First-principles data

compound  symmetry  case  theory  remark  result
cubic Ir  Fm-3m  Mn solute–vacancy exchange jump into a neighboring Ir site, migration path of 2.72 Å, initial-to-final site vector (0, 0.5, 0.5) in crystal coordinates  RPBE  not checked against measurements  forward hop barrier 1.18 eV
wurtzite AlN co-doped with Si on 2.08% of cation sites and C on 2.08% of anion sites  -  fully relaxed Al47SiCN47 supercell, one special quasi-random structure  PBEsol  the same calculation in r2SCAN+rVV10 missed its lab check  electromechanical coupling factor kt² 7.5 %
layered hexagonal AlN (layers constrained to be planar) doped with 6.25% Zn on the cation sublattice and charge-compensated by 2.08% vacancies on the N sublattice  -  fully relaxed Al45Zn3N47 supercell, one special quasi-random structure  PBEsol  not checked against measurements  relative energy with respect to the wurtzite phase 158.5 meV per formula unit
Si  -  iridium in an interstitial position (Ir_i), spin magnetic moments of 0 and 1 μB in charge states +1 and 0, respectively  HISS  the spin is unsure; such values missed their lab check  emission FWHM at 0 K for electron capture in charge state +1 0.10 eV; 0 K emission peak width (FWHM) for capture of a VBM hole by the 0 charge state 0.10 eV